Rh monomer at a close-packed step on Ir(100)
functional: r²SCAN+rVV10
d(Ir)_min at the bottom of the step: 2.55 angstrom
AIM atomic charge at the step's foot: 0.10 e
Hirshfeld local magnetic moment magnitude at the bottom of the step: 0.00 μB